crystal, system, functional, remark, ¹⁷O quadrupolar coupling constant C_Q [MHz]
amorphous InGaZnO4 of low density (4.75 g/cm³), "O atom (bonded to 2 Ga and 1 Zn; 2.64 Å from the defect) at interstitial H (charge -1; as H on metal; nearest metals Zn at 1.7 Å, In at 2.2 Å, In at 2.2 Å, Ga at 2.9 Å and In at 3.3 Å)", LAK on r2SCAN geometries, such values missed their lab check; a learned potential made the glass; usually not the lowest form at this charge; includes a lasting rearrangement of the glass, 4.69